Computed values

1. TiN(001)/m-HfO₂(010)/TiN(001) stack with 3.7 extra O atoms per nm², O atom (bonded to 2 Hf at 1.97 to 2.12 Å and 1 La at 2.25 Å; bonded to the added La; 4.4 Å into the monoclinic HfO2(010) from the electrode's outer plane) at La on Hf's site (2.8 Å into the monoclinic HfO2(010) from the electrode's outer plane) in a stack: PBEsol ΔSCF on r2SCAN geometries (remark: atoms' shifts narrowly missed their lab check; one small model of the interface) core-level O 1s binding-energy shift (relative to the same atom without the defect) -0.46 eV, initial-state part of the O 1s shift (relative to the same atom without the defect) -0.39 eV, final-state (screening) part of the O 1s shift (relative to the same atom without the defect) -0.07 eV
2. SiO₂/Si(001) stack, O atom (bonded to 2 Si at 1.63 Å with an angle of 129°; 2.8 Å from the defect's centre; 2.1 Å into the amorphous SiO2 from the interface) at an O dangling bond (backed by one Si) with added OH (charge 0; 3.0 Å into the amorphous SiO2 from the interface) in a stack: PBEsol ΔSCF on HSE06 geometries (remark: atoms' shifts narrowly missed their lab check; one small model of the interface) core-level O 1s binding-energy shift (relative to the mean line inside the amorphous SiO2 without the defect) -0.48 eV, initial-state part of the O 1s shift (relative to the mean line inside the amorphous SiO2 without the defect) 0.10 eV, final-state (screening) part of the O 1s shift (relative to the mean line inside the amorphous SiO2 without the defect) -0.58 eV
3. Ti₃AlC(001)/a-HfO₂/Ti₃AlC(001) MIM structure, O atom (bonded to 3 Hf at 2.03 to 2.27 Å and 1 La at 2.28 Å; bonded to the added La; 3.4 Å into the amorphous HfO2 from the electrode's outer plane) at La on Hf's site (2.7 Å into the amorphous HfO2 from the electrode's outer plane) in a stack: LAK ΔSCF on r2SCAN geometries (remark: atoms' shifts narrowly missed their lab check; one small model of the interface; the stack's own moments are left out) core-level O 1s binding-energy shift (relative to the same atom without the defect) -0.26 eV
4. amorphous In-Ga-Zn oxide (In:Ga:Zn = 5:1:6), O atom (neighbours In at 2.02 Å (which has 5 O), In at 2.08 Å (5 O), In at 2.17 Å (6 O), In at 2.58 Å (6 O)), defect-free, quenched sample 6: r2SCAN ΔSCF (remark: not checked against measurements; a learned potential made the glass) core-level O 1s binding-energy shift (relative to its element's mean in the defect-free film) -0.17 eV
5. amorphous gallium-zinc oxide (1:5 Ga:Zn), O atom (neighbours Zn at 1.94 Å (which has 3 O), Zn at 1.96 Å (4 O), Zn at 2.01 Å (4 O), Zn at 2.03 Å (4 O); 2.75 Å from the defect) at an O vacancy holding one H (charge -1; as H on metal; the missing O was bonded to 5 Zn; nearest metals Zn at 2.0 Å, Zn at 2.0 Å, Zn at 2.2 Å, Zn at 2.4 Å and Zn at 2.5 Å): r2SCAN ΔSCF (remark: not checked against measurements; a learned potential made the glass; it may ionize in a larger cell; metals trap two of the electrons, and in HSE06 such forms are almost never as stable as charge +1; without the cell's charged background, about 0.2 eV higher per unit of positive charge) core-level O 1s binding-energy shift (relative to its element's mean in the defect-free film) -0.08 eV
6. amorphous indium-zinc oxide (1:2 In:Zn), O atom (neighbours Zn at 1.94 Å (which has 5 O), Zn at 1.97 Å (4 O), Zn at 1.97 Å (5 O), Zn at 2.02 Å (4 O); 2.39 Å from the defect) at interstitial H (charge -1; as H on metal; nearest metals Zn at 1.7 Å, Zn at 1.7 Å, Zn at 2.6 Å, Zn at 2.7 Å and Zn at 2.9 Å): r2SCAN ΔSCF (remark: not checked against measurements; a learned potential made the glass; usually not the lowest form at this charge; includes a lasting rearrangement of the glass; without the cell's charged background, about 0.2 eV higher per unit of positive charge) core-level O 1s binding-energy shift (relative to its element's mean in the defect-free film) -0.51 eV
7. amorphous Al2O3 on amorphous InGa3Zn2O8, O atom (bonded to 3 Ga at 1.96 to 2.02 Å and 1 In at 2.24 Å; 3.0 Å from the defect's centre; 6.3 Å into the amorphous InGa3Zn2O8 from the other interface) at interstitial O (charge -2; 6.5 Å into the amorphous InGa3Zn2O8 from the interface) in a stack: PBEsol ΔSCF on HSE06 geometries (remark: atoms' shifts narrowly missed their lab check; one small model of the interface; includes a wider rearrangement of the stack; atoms move off their sites) core-level O 1s binding-energy shift (relative to the same atom without the defect) -0.99 eV, initial-state part of the O 1s shift (relative to the same atom without the defect) -1.21 eV, final-state (screening) part of the O 1s shift (relative to the same atom without the defect) 0.22 eV
8. monoclinic Ga₂O₃, Ge_{Ga}–In_{Ga}, charge +1, on the Ga site with 4 O at 1.84 to 1.87 Å and the Ga site with 6 O at 1.94 to 2.07 Å, atom: O with 1 Ge at 1.76 Å, 1 Ga at 1.87 Å and 1 In at 2.13 Å, 1.8 Å from the defect: r2SCAN ΔSCF (remark: such values missed their lab check) core-level O 1s binding-energy shift (relative to the same site in the perfect crystal) 1.03 eV, core-level O 1s binding-energy shift (relative to the mean over O's sites in the perfect crystal) 1.15 eV, initial-state part of the O 1s shift (relative to the same site in the perfect crystal) 1.01 eV, final-state (screening) part of the O 1s shift (relative to the same site in the perfect crystal) 0.02 eV
9. a-In–Ga–Zn–O with cation ratio In:Ga:Zn = 3:1:1, O atom (neighbours Ga at 1.84 Å (which has 4 O), Ga at 1.98 Å (5 O), In at 2.14 Å (6 O); 2.47 Å from the defect) at interstitial H (charge -1; as H on metal; nearest metals Ga at 1.8 Å, In at 1.9 Å, Zn at 3.0 Å, In at 3.4 Å and In at 3.4 Å): r2SCAN ΔSCF (remark: not checked against measurements; a learned potential made the glass; usually not the lowest form at this charge; without the cell's charged background, about 0.2 eV higher per unit of positive charge) core-level O 1s binding-energy shift (relative to its element's mean in the defect-free film) -0.09 eV
10. amorphous HfO2 on monolayer WSe2, O atom (bonded to 2 Hf at 1.96 to 2.00 Å with an angle of 107°; 3.9 Å from the defect's centre; 0.8 Å into the amorphous HfO2 from the interface) at a Se vacancy with added 2 H (charge 0; 2.0 Å into the monolayer WSe2 from the interface) in a stack: PBEsol ΔSCF on HSE06+D3(BJ) geometries (remark: atoms' shifts narrowly missed their lab check; one small model of the interface) core-level O 1s binding-energy shift (relative to the same atom without the defect) 0.13 eV, initial-state part of the O 1s shift (relative to the same atom without the defect) 0.07 eV, final-state (screening) part of the O 1s shift (relative to the same atom without the defect) 0.06 eV
11. hydroxylated (0001) surface of hexagonal La₂O₃ with 10.0 OH groups per nm², surface O atom (bonded to H and 2 La, and to Ta of the adsorbate; donating an H bond to O; 0.1 Å above the adsorbate-free surface's top heavy atom) beside the adsorbed product of the step O-H* + Ta(NMe2)5 → O-Ta(NMe2)4* + HNMe2, coverage = 0.83/nm2: PBEsol ΔSCF on r2SCAN+rVV10 geometries (remark: its lab check passed, but had no case like this; one of several forms of this termination; the surface is metastable, as it has a lower form; the substrate's O line converged slowly; the product may have lower forms; a little less sure, as it converged slowly) core-level O 1s binding-energy shift (relative to the substrate's own line) 2.29 eV
12. Ru(0001) fully covered with fcc-site H, O atom (in a molecule with no bond to the surface; bonded to C and Al) of intact adsorbed AlMe2(OiPr), coverage = 0.99/nm2: RPBE ΔSCF on r2SCAN+rVV10 geometries (remark: not checked against measurements; at best metastable, as a reacted form is lower) core-level O 1s binding-energy shift (relative to O bonded to C and Al in gaseous AlMe2(OiPr), after adding the adsorbate-free surface's work function) -1.49 eV
13. amorphous In-Ga-Zn oxide (In:Ga:Zn = 4:1:1), O atom (neighbours In at 2.03 Å (which has 4 O), Zn at 2.07 Å (5 O), In at 2.08 Å (5 O); 2.81 Å from the defect) at an O vacancy (charge 0; the missing O was bonded to 4 In; nearest metals In at 2.0 Å, In at 2.1 Å, In at 2.5 Å, In at 2.7 Å and Ga at 3.4 Å): r2SCAN ΔSCF (remark: not checked against measurements; a learned potential made the glass) core-level O 1s binding-energy shift (relative to its element's mean in the defect-free film) 0.13 eV
14. amorphous InGaZnO₄ with 6.9 OH groups/nm², O atom (in F4HMoO; bonded to H and Mo, and to Ga of the surface) of the adsorbed product of the step O-MoF5* + H2O → O-MoF4(OH)* + HF (earlier: MoF6 binds at O-H and loses F as HF), coverage = 0.86/nm2: HSE06 ΔSCF on r2SCAN+rVV10 geometries (remark: not checked against measurements; one small patch, and a learned potential made the glass; the surface is metastable, as it has a lower form; the product may have lower forms) core-level O 1s binding-energy shift (relative to O bonded to 2 H in gaseous H2O) -2.38 eV
15. hydroxylated m-HfO₂(001) at a bridging OH coverage of 7.6 nm⁻², O atom (in Cl2HHfO; bonded to H and Hf, and to Hf of the surface) of the adsorbed product of the step O-HfCl3* + H2O → O-HfCl2(OH)* + HCl (earlier: HfCl4 binds at O-H and loses Cl as HCl), coverage = 0.95/nm2: r2SCAN ΔSCF on r2SCAN+rVV10 geometries (remark: not checked against measurements; the product may have lower forms) core-level O 1s binding-energy shift (relative to O bonded to 2 H in gaseous H2O) -2.67 eV, initial-state part of the O 1s shift (relative to O bonded to 2 H in gaseous H2O) 0.44 eV, final-state (screening) part of the O 1s shift (relative to O bonded to 2 H in gaseous H2O) -3.11 eV
16. HfO2/SiO2 on Si(110), O atom (bonded to 3 Hf at 2.01 to 2.21 Å; 2.9 Å from the defect's centre; 2.9 Å into the amorphous HfO2 from the SiO2/HfO2 interface nearest the channel's upper face) at an O vacancy (charge 0; 3.5 Å into the amorphous HfO2 from the SiO2/HfO2 interface nearest the channel's upper face) in a stack: r2SCAN ΔSCF on HSE06 geometries (remark: atoms' shifts narrowly missed their lab check; one small model of the interface; includes this model's interface dipole; not converged with the cell's size) core-level O 1s binding-energy shift (relative to the mean line inside the amorphous SiO2 on the channel's upper face without the defect) -1.90 eV
17. amorphous Hf₀.₅Zr₀.₅O₂/amorphous SiO₂ heterostructure, O atom (bonded to 3 Zr at 2.02 to 2.20 Å; 2.1 Å from the defect's centre; 5.1 Å into the amorphous Hf0.5Zr0.5O2 from the interface) at an O vacancy (charge +2; 5.6 Å into the amorphous Hf0.5Zr0.5O2 from the interface) in a stack: HSE06 ΔSCF (remark: atoms' shifts narrowly missed their lab check; one small model of the interface; includes a wider rearrangement of the stack) core-level O 1s binding-energy shift (relative to the mean line inside the amorphous Hf0.5Zr0.5O2 without the defect) 0.33 eV
18. amorphous SiO2 on amorphous InGaZnO4, O atom (bonded to 1 H at 1.04 Å and 2 Ga at 1.84 to 1.98 Å; bonded to the added H; 4.6 Å into the amorphous InGaZnO4 from the interface) at a Ga vacancy with added 3 H (charge 0; 3.0 Å into the amorphous InGaZnO4 from the interface) in a stack: PBEsol ΔSCF on HSE06 geometries (remark: atoms' shifts narrowly missed their lab check; one small model of the interface; includes a wider rearrangement of the stack; an unsure alignment; atoms move off their sites) core-level O 1s binding-energy shift (relative to the same atom without the defect) 0.06 eV, initial-state part of the O 1s shift (relative to the same atom without the defect) -0.33 eV, final-state (screening) part of the O 1s shift (relative to the same atom without the defect) 0.39 eV
19. amorphous indium-gallium oxide (1:1 In:Ga), O atom (neighbours Ga at 1.97 Å (which has 6 O), In at 2.14 Å (6 O), In at 2.23 Å (6 O), In at 2.47 Å (5 O); 3.54 Å from the defect) at an O vacancy holding one H (charge -1; as H on metal; the missing O was bonded to 3 In and 1 Ga; nearest metals Ga at 1.7 Å, In at 2.0 Å, In at 2.4 Å, In at 2.7 Å and In at 2.9 Å): HSE06 ΔSCF on r2SCAN geometries (remark: not checked against measurements; a learned potential made the glass; the structure isn't a minimum in HSE06; it may ionize in a larger cell; metals trap two of the electrons, and in HSE06 such forms are almost never as stable as charge +1; without the cell's charged background, about 0.2 eV higher per unit of positive charge) core-level O 1s binding-energy shift (relative to its element's mean in the defect-free film) -1.00 eV
20. α-cristobalite SiO₂(101) surface with 4.9 single silanol groups per nm², O atom (in C3H9O4Si; bonded to H and O; donating an H bond to O) of the adsorbed product of the step O-SiHMe(OEt)* + O3 → O-SiMe(OEt)(OOOH)* (earlier: SiHMe(OEt)2 binds at O-H and loses OEt as EtOH), coverage = 0.61/nm2: PBEsol ΔSCF on r2SCAN+rVV10 geometries (remark: not checked against measurements; the product may have lower forms; less sure, as electrons probably drifted into a level that the hole pulls down) core-level O 1s binding-energy shift (relative to O bonded to O in gaseous O3) -2.15 eV
21. monoclinic HfO2(010) between Mo(110) electrodes with 5.6 more O per nm², O atom (bonded to 3 Hf at 2.04 to 2.13 Å; 2.6 Å from the defect's centre; 3.8 Å into the monoclinic HfO2(010) from the electrode's outer plane) at interstitial H (1.6 Å into the monoclinic HfO2(010) from the electrode's outer plane) in a stack: r2SCAN ΔSCF (remark: atoms' shifts narrowly missed their lab check; one small model of the interface; the shift's zero is unsure by a few tenths of an eV) core-level O 1s binding-energy shift (relative to the mean line 3 to 5.5 Å from the metal in the monoclinic HfO2(010) without the defect) -0.42 eV
22. amorphous gallium-zinc oxide (5:1 Ga:Zn), O atom (neighbours Ga at 1.86 Å (which has 4 O), Ga at 1.90 Å (4 O), Ga at 1.94 Å (3 O); 2.88 Å from the defect) at an O vacancy with one H 2.2 Å away (charge -1; as H on metal; the missing O was bonded to 2 Ga and 1 Zn; the metals nearest to the vacant site are Ga at 1.6 Å, Ga at 1.7 Å, Zn at 2.4 Å, Ga at 3.0 Å and Ga at 3.1 Å): r2SCAN ΔSCF (remark: not checked against measurements; a learned potential made the glass; metals trap two of the electrons; without the cell's charged background, about 0.2 eV higher per unit of positive charge) core-level O 1s binding-energy shift (relative to its element's mean in the defect-free film) 0.43 eV
23. zinc-blende SiGe (F-43m), Sb on Si's site next to interstitial O, an ordered alloy, charge -1, atom: O with 2 Si at 1.75 to 1.76 Å, part of the defect: HSE06 ΔSCF on r2SCAN geometries (remark: such values missed their lab check; one k-point can split like atoms by about 0.3 eV) core-level O 1s binding-energy shift (relative to interstitial O at charge 0) -1.03 eV
24. Mo(110) with half a monolayer of O adsorbed at three-fold hollows in a (2×1) pattern, O atom (in C3H7O; bonded to C, and to 3 Mo of the surface) of reacted Ti(OiPr)4 (split into C9H21O3Ti (on Mo and O) and C3H7O (on Mo)), coverage = 0.55/nm2: r2SCAN ΔSCF on r2SCAN+rVV10 geometries (remark: not checked against measurements; other products may be lower) core-level O 1s binding-energy shift (relative to O bonded to C and Ti in gaseous Ti(OiPr)4, after adding the adsorbate-free surface's work function) 0.56 eV, initial-state part of the O 1s shift (relative to O bonded to C and Ti in gaseous Ti(OiPr)4, after adding the adsorbate-free surface's work function) 3.00 eV, final-state (screening) part of the O 1s shift (relative to O bonded to C and Ti in gaseous Ti(OiPr)4, after adding the adsorbate-free surface's work function) -2.44 eV